Computed values

adsorbed atomic H on Si-terminated NbSi₂(101̄2) precovered with 16.3 × 10¹⁴ F atoms/cm², lateral cell area: 1.53 nm² | rev-vdW-DF2 (remark: the surface itself rearranges; an adsorbed state may be short-lived; the layer has a lower arrangement that the search missed; may include a further rebuilding of the surface) | net adsorbate charge (Bader partitioning of the electron density) -0.40 e | adsorbate-induced work function change -0.02 eV | ω_max of the adsorbate (harmonic) 1513 cm⁻¹